crystal & symmetry & system & theory & remark & result \\
\hline
FeF₃(011̄2) at its fivefold site & - & reaction Fe(acac)2* + F* + Hacac(g) → Fe(acac)3* + HF(g) at a top Fe atom (originally bonded to 5 F), 1.33 nm² cell & ωB97M-V//r2SCAN+rVV10 & not checked against measurements; a state may be metastable; crowded by its periodic images & ligand uptake energy (negative = exothermic) 0.87 eV \\
the gas-phase dissociative electron attachment e⁻ + Ir(dmae) → Ir⁻ + dmae & - & dmae: 2-dimethylaminoethoxo & CCSD(T)//ωB97X-D3(BJ) & not checked against measurements & thermochemical threshold at 0 K 2.00 eV \\
HfZrO4 & Pc & F on O's site next to Si on Hf's site, polar orthorhombic phase, Hf and Zr in alternate (001) planes, charge 0, spin 1/2, on the O site with 2 Hf and 1 Zr at a mean 2.11 Å, about C1 symmetry, nucleus: Zr with 7 O at 2.10 to 2.29 Å, 3.3 Å from the atom with the most spin & PBEsol on HSE06 geometries & this charge is never the stable one & quadrupole interaction constant eQV_zz/h for zirconium-91 18.3 MHz; spin density integrated over the atom's Voronoi cell 0.011 electrons \\
Ru substituting for Ti at the coincidence interface of C54 TiSi2(001) with Ru(0001) & - & one solute atom per 0.79 nm², matched at 1:3 surface cells, rotated by 29.9°, Ru strained by 2% and 1.4%, with a the shortest axis and c the longest & r2SCAN & not checked against measurements; an idealized interface, with no sites tried inside the Ru; the conductor would break within itself first & segregation energy to the Ru free surface created by fracture, relative to a substitutional solute in bulk TiSi₂ (negative if bound) 2.43 eV \\
amorphous In-Ga oxide (In:Ga = 2:1) & - & O atom (bonded to 1 In and 2 Ga; 3.13 Å from the defect) at an O vacancy (charge 0; the missing O was bonded to 2 In and 1 Ga; nearest metals In at 1.9 Å, In at 2.1 Å, Ga at 2.2 Å, In at 3.6 Å and In at 3.6 Å) & LAK on r2SCAN geometries & such values missed their lab check; a learned potential made the glass; it may ionize in a larger cell & ¹⁷O quadrupolar coupling constant C_Q 5.72 MHz \\
tetragonal Ti₂CN & I4₁/amd, tetragonal & Mg–vacancy pair moving on the Ti sublattice, an ordered alloy & r2SCAN & this method missed its lab check & Ea for diffusion at constant cv 4.40 eV \\
atomic oxygen occupying a subsurface interstice of cobalt/silicon-terminated CoSi₂(110) & - & the most weakly bound atom of an adsorbed layer of 4.9 O atoms/nm² (4 per cell), with the others left on the surface, most stable site up to 2.15 Å deep & BEEF-vdW on rescaled rev-vdW-DF2 geometries & the same calculation in rev-vdW-DF2 missed its lab check on pure metals; a whole plane shifted sideways, so it may depend on the slab's size & ΔE vs. O(ads) 2.28 eV \\
hydroxylated (1̄11) surface of monoclinic HfO₂ with 2.3 terminal OH/nm² and 2.3 bridging OH/nm² & - & band of the bend of OH bonded to two Hf (the highest in wavenumber of 4 such; one mode per cell) at the reacting site after the step O-H* + RuCp2 → O-Ru(C5H5)* + CpH, 1.3 nm² cell & PBEsol & not checked against measurements; the product may have lower forms & IR band intensity per simulation cell (electric field along the surface normal) 0.0 km/mol \\
Ta4N3 & I4/mmm & Ge migration by the interstitial mechanism, vacancy-ordered rock-salt structure & PBEsol on r2SCAN geometries & not checked against measurements; a lower path may be missing & activation energy for migration within the (001) plane 4.65 eV; upper limit on the migration energy for diffusion in all three dimensions 5.93 eV; dissolution energy of Ge at the rate-limiting saddle point (reference: bulk germanium) 8.86 eV \\
ZrO₂ (polar orthorhombic, No. 29) doped with Ge and Ti on 6.25% and 6.25% of the cation sites respectively & - & stress-free, one quasi-random Zr28Ge2Ti2O64 cell, uniform polarization reversal with oxygen crossing the cation planes, through Pbcm & PBEsol & the same calculation in r2SCAN+rVV10 missed its lab check; the polar phase is strongly distorted; real films switch at far lower fields & intrinsic coercive field for forward switching, from the steepest slope of the energy path 15.1 MV/cm; intrinsic coercive field from the maximum slope of the switching path, backward 13.5 MV/cm \\
amorphous Al2O3 with 7.2 OH per nm² & - & C atom (in C12H33N4Zr; bonded to 3 H and C; C-C 1.52 Å; one of 3 alike) of reacted Zr(NEtMe)4 (turned into C12H33N4Zr (with H from the slab, on O)), coverage 0.45 per nm² & HSE06 ΔSCF on r2SCAN+rVV10 geometries & not checked against measurements; one small patch, and a learned potential made the glass; the surface is metastable, as it has a lower form; other products may be lower & core-level C 1s binding-energy shift relative to C bonded to 3 H and C in gaseous Zr(NEtMe)4 0.17 eV \\
orthorhombic PZO (PbZrO₃) & Pbam, orthorhombic & W dopant on a Pb site, on the 4h site with 8 O neighbours at a mean 2.73 Å, in the growth that favours it most, with chemical potentials relative to the elements of -2.56 eV for W and 0 eV for Pb & r2SCAN with HSE06 band edges & not checked against measurements & formation energy at the VBM for charge state -3 15.36 eV; formation energy at the VBM for charge state -4 18.65 eV; defect formation enthalpy with the Fermi energy at midgap 2.29 eV \\